Simulation summary

crystal & symmetry & case & functional & work function [eV] \\
\hline
Cd2Na7 & P-3m1 & (10-16)-oriented surface & r2SCAN+rVV10 & 2.8 \\
AlRhCa & Pnma & (101)-oriented surface & r²SCAN & 2.8 \\
AlInPd2 & P4/mmm & (103)-oriented surface & r²SCAN & 4.5 \\
NiFe3 & Cmmm & (100)-oriented surface & r²SCAN & 4.1 \\
In2Sn & C2/m & (20-1) surface & r2SCAN+rVV10 & 4.2 \\
Sn3Sc7N2 & I4/mmm & (001)-oriented surface & r²SCAN & 3.5 \\
Fe2TiB4 & Immm & (112)-oriented surface & r²SCAN & 4.7 \\
Bi2ZnSr & I4/mmm & (114)-oriented surface & r2SCAN+rVV10 & 3.6 \\
RuTa2 & I4/mmm & (110)-oriented surface & r²SCAN & 4.5 \\
Mo5Ta6Ti & Cmmm & (100)-oriented surface & r2SCAN+rVV10 & 4.8 \\
PbHg5 & Pmmn & (021)-oriented surface & r2SCAN+rVV10 & 4.2 \\
YNiIn2 & Cmcm & (021) surface, no spin & r²SCAN & 3.8 \\
Hf2NdN3 & P-3m1 & (10-13)-oriented surface & r²SCAN & 2.2 \\
In2Se & P-3m1 & (01-12)-oriented surface & r2SCAN+rVV10 & 3.8 \\
PdFe5 & Cmmm & (131)-oriented surface & r²SCAN & 4.7 \\
GaMn2Ge & P2_1 & (100)-oriented surface & r²SCAN & 4.0 \\
Sc2SbS & R-3m & (10-14)-oriented surface & r2SCAN+rVV10 & 3.6 \\
InCu4Mg & F-43m & (100)-oriented surface & r²SCAN & 4.0 \\
DyZn5 & P6/mmm & (20-21) surface & r²SCAN & 4.0 \\
CaZn11 & I41/amd & (110) surface & r²SCAN & 3.9 \\
ZnHf3Si3 & C2/m & (001)-oriented surface & r²SCAN & 4.8 \\
PtSrLi4 & Pmma & (201)-oriented surface & r²SCAN & 2.8 \\
GaCo4Fe3 & R-3m & (0001)-oriented surface & r²SCAN & 4.6 \\
MgSc3N & Pm-3m & (110)-oriented surface & r²SCAN & 3.5 \\
Sc5Ge2Se2 & Cmce & (100)-oriented surface & r²SCAN & 3.5 \\
CoFe6Ge & R-3m & (11-20)-oriented surface & r²SCAN & 4.8 \\
Sn6CsTe8 & Immm & (100)-oriented surface & r2SCAN+rVV10 & 3.1 \\
A15 IrNb3 & - & (210)-oriented surface & r²SCAN & 4.1 \\
W2N & P6_3/mmc & (0001)-oriented surface & r²SCAN & 5.7 \\
Mg2Pd2Ga & Immm & (101) surface & r²SCAN & 3.8 \\
AuPb & P63/mmc & (11-21) surface & r²SCAN & 3.9 \\
Pd4SrSb2 & P4_2/mnm & (211)-oriented surface & r²SCAN & 4.0 \\